{"formula": "interstitial Bi atom in amorphous hydrogenated silicon nitride, a-SiN:H, containing 20 at.% H", "case": "charge +3, mean over cells' lowest sites", "xc": "DFT-r2SCAN", "remark": "this method missed its lab check; the glass is a bond-switching model; the guest binds to a flaw of the glass in some cells", "NN distance around Bi [Å]": 2.30}
{"formula": "Si", "sg": "Fd3̄m", "case": "Bi_Si at the perfect screw dislocation, Burgers vector 1/2⟨110⟩, line along ⟨110⟩, core structure: glide set, reconstructed with a double period, one defect per 15.4 Å of line", "xc": "DFT-r2SCAN", "d_NN(Bi) at the dislocation core, q = +1 [Å]": 2.63, "net atomic charge of Bi at the dislocation core from Löwdin population analysis, charge state +1 [e]": 0.27, "lowest-energy site to core center distance (q = +1) [Å]": 2.8, "excess Voronoi volume of its most stable site in the clean dislocation core, for charge state +1 [%]": 4.8}